Computed values

DFT (LDA) run on HfV3 (P4/nmm, No. 129) finished: mean density of states in a window of roughly ±0.4 eV centred on EF = 1.563 states/eV per atom
AM05 run on WCrNi (Imma, No. 74) finished: mean density of states in a window of roughly ±0.4 eV centred on EF = 1.104 states/eV per atom
DFT (LDA) run on AgInS2 (R-3m, No. 166) (remark: doubtful: the average over energy may be far from the value at the Fermi level itself, and can even change the other way) finished: mean density of states in a window of roughly ±0.4 eV centred on EF = 0.261 states/eV per atom
DFT-PBEsol run on CoIr2PdSi4 (Pm, No. 6) finished: mean density of states in a window of roughly ±0.4 eV centred on EF = 0.299 states/eV per atom
DFT (LDA) run on HfCrCu6 (P4/mmm, No. 123), 1 + 1 superlattice finished: mean density of states in a window of roughly ±0.4 eV centred on EF = 0.741 states/eV per atom, degree of spin polarisation around EF = -4.74 %, largest single-site spin moment (m_max) = 3.124 μB
TM run on LaYNi2Au (Amm2, No. 38), 1 + 1 superlattice finished: mean density of states in a window of roughly ±0.4 eV centred on EF = 0.770 states/eV per atom
DFT-r2SCAN run on NbWC2 (Pmm2, No. 25), 1 + 1 superlattice finished: mean density of states in a window of roughly ±0.4 eV centred on EF = 0.558 states/eV per atom
DFT-r2SCAN run on Fe6SiGe (Pm-3), 1 + 1 superlattice finished: mean density of states in a window of roughly ±0.4 eV centred on EF = 0.435 states/eV per atom, degree of spin polarisation around EF = -29.57 %, shear modulus (VRH average) = 82.05 GPa, Young's modulus E in the Hill approximation = 212.0 GPa, highest zone-center phonon frequency of the computed cell = 375.8 1/cm, largest single-site spin moment (m_max) = 2.754 μB
DFT (LDA) run on Ag2Cd2InGa (Pm, No. 6) finished: mean density of states in a window of roughly ±0.4 eV centred on EF = 0.314 states/eV per atom
DFT-PBEsol run on Pd4Si (Cmmm) finished: mean density of states in a window of roughly ±0.4 eV centred on EF = 0.474 states/eV per atom
AM05 run on C11b Cr2Al finished: mean density of states in a window of roughly ±0.4 eV centred on EF = 0.776 states/eV per atom
DFT-r2SCAN run on NbMoAs4 (P2/m), 1 + 1 superlattice finished: mean density of states in a window of roughly ±0.4 eV centred on EF = 0.337 states/eV per atom
DFT-HSE06 run on LiMgYAg (Pmm2, No. 25), 4 + 4 superlattice finished: mean density of states in a window of roughly ±0.4 eV centred on EF = 0.662 states/eV per atom
DFT-HSE06 run on Nb2Cr3Co (R-3m, No. 166) (remark: doubtful: the cells may be in different spin or electronic states, so their differences needn't come from the stated change) finished: mean density of states in a window of roughly ±0.4 eV centred on EF = 0.792 states/eV per atom
DFT-r2SCAN run on In8TeSeS2 (Pmm2, No. 25), 1 + 1 superlattice (remark: doubtful) finished: mean density of states in a window of roughly ±0.4 eV centred on EF = 0.240 states/eV per atom
DFT (LDA) run on rock-salt ZnTe (Fm-3m) finished: mean density of states in a window of roughly ±0.4 eV centred on EF = 0.447 states/eV per atom
DFT-PBEsol run on Zr8FeNiCo2 (P422, No. 89), 1 + 1 superlattice finished: mean density of states in a window of roughly ±0.4 eV centred on EF = 1.232 states/eV per atom
rSCAN run on Co4Al4GaGe (P-3m1, No. 164), 1 + 1 superlattice finished: mean density of states in a window of roughly ±0.4 eV centred on EF = 0.672 states/eV per atom
optB88-vdW run on Sc4AuCu2Cd (R-3m, No. 166) finished: mean density of states in a window of roughly ±0.4 eV centred on EF = 0.910 states/eV per atom
r²SCAN+rVV10 run on CrMoP2 (P-3m1), 1 + 1 superlattice finished: mean density of states in a window of roughly ±0.4 eV centred on EF = 0.508 states/eV per atom
DFT-HSE06 run on FeReAu2Ga4 (Pmm2, No. 25), 1 + 1 superlattice finished: mean density of states in a window of roughly ±0.4 eV centred on EF = 0.268 states/eV per atom, degree of spin polarisation around EF = 2.99 %, largest single-site spin moment (m_max) = 3.004 μB
DFT-r2SCAN run on Ti2As (I4/mmm, No. 139) finished: mean density of states in a window of roughly ±0.4 eV centred on EF = 0.679 states/eV per atom
SCAN run on Ba2Mg4Au2ZnCd (P4mm, No. 99), 1 + 1 superlattice finished: mean density of states in a window of roughly ±0.4 eV centred on EF = 0.612 states/eV per atom
DFT-r2SCAN run on Co2Ni3Pt3Al4 (Pc, No. 7), 2 + 2 superlattice finished: mean density of states in a window of roughly ±0.4 eV centred on EF = 0.559 states/eV per atom, degree of spin polarisation around EF = -32.25 %, largest single-site spin moment (m_max) = 1.650 μB
DFT-PBEsol run on CsCl-type RuSi (Pm-3m, No. 221) finished: mean density of states in a window of roughly ±0.4 eV centred on EF = 0.153 states/eV per atom
DFT-r2SCAN run on Au2In2Sb (P-3m1, No. 164) finished: mean density of states in a window of roughly ±0.4 eV centred on EF = 0.377 states/eV per atom
SCAN run on Mo4AlRuN2 (P-6m2, No. 187), 2 + 2 superlattice finished: mean density of states in a window of roughly ±0.4 eV centred on EF = 0.631 states/eV per atom
DFT-PBEsol run on Cu3Ni3C2 (R-3), 2 + 2 superlattice (remark: doubtful: the average over energy may be far from the value at the Fermi level itself, and can even change the other way) finished: mean density of states in a window of roughly ±0.4 eV centred on EF = 0.433 states/eV per atom
DFT (LDA) run on ZnCdS2 (P4/nmm, No. 129), 2 + 2 superlattice finished: mean density of states in a window of roughly ±0.4 eV centred on EF = 0.317 states/eV per atom
TPSS run on CaRhGeN (P4/nmm, No. 129) finished: mean density of states in a window of roughly ±0.4 eV centred on EF = 0.237 states/eV per atom
DFT-PBEsol run on Zr8NiPtAlGa (P422), 1 + 1 superlattice finished: mean density of states in a window of roughly ±0.4 eV centred on EF = 1.240 states/eV per atom
DFT-PBEsol run on TaMoC2 (P-6m2, No. 187), 3 + 3 superlattice finished: mean density of states in a window of roughly ±0.4 eV centred on EF = 0.494 states/eV per atom